{"formula": "Si3Ge2Sn", "sg": "P3m1, no. 156", "case": "V_Sn^{0} defect, 24-site supercell", "xc": "PBEsol", "average outward movement of the atoms coordinating the defect site [Å]": -0.506, "largest displacement magnitude among host-lattice atoms [Å]": 0.648}
{"formula": "SrAg2Si2", "sg": "I4/mmm", "case": "neutral Ag-on-Si antisite, 25-atom cell", "xc": "r2SCAN", "average outward movement of the atoms coordinating the defect site [Å]": 0.181, "largest displacement magnitude among host-lattice atoms [Å]": 0.209}
{"formula": "C", "sg": "R-3m, no. 166", "case": "V_C^{0} defect (site 1 of 2), 36-site supercell", "xc": "rev-vdW-DF2", "average outward movement of the atoms coordinating the defect site [Å]": 0.045}
{"formula": "ScInAl2N4", "sg": "P3m1, no. 156", "case": "V_Sc^{0} defect, 32-site supercell", "xc": "r2SCAN", "average outward movement of the atoms coordinating the defect site [Å]": 0.130, "largest displacement magnitude among host-lattice atoms [Å]": 0.209}
{"formula": "Ga6P5As", "sg": "P3m1, no. 156", "case": "V_P^{0} defect (site 3 of 5), 48-site supercell", "xc": "PBEsol", "average outward movement of the atoms coordinating the defect site [Å]": -0.159, "largest displacement magnitude among host-lattice atoms [Å]": 0.424}
{"formula": "InGa3Sb4", "sg": "P-43m, no. 215", "case": "V_Sb^{0} defect, 32-site supercell", "xc": "PBE", "average outward movement of the atoms coordinating the defect site [Å]": -0.327, "largest displacement magnitude among host-lattice atoms [Å]": 1.253}
{"formula": "Li2MgMn3O8", "sg": "R-3m", "case": "neutral Mn-on-Li antisite, 28-atom cell", "xc": "PBE", "average outward movement of the atoms coordinating the defect site [Å]": -0.012, "largest displacement magnitude among host-lattice atoms [Å]": 0.083}
{"formula": "PdIn", "sg": "P4/mmm, no. 123", "case": "V_Pd^{0} defect, +1% biaxial strain in the (001) plane, 32-atom supercell", "xc": "PBE", "average outward movement of the atoms coordinating the defect site [Å]": -0.051, "largest displacement magnitude among host-lattice atoms [Å]": 0.052}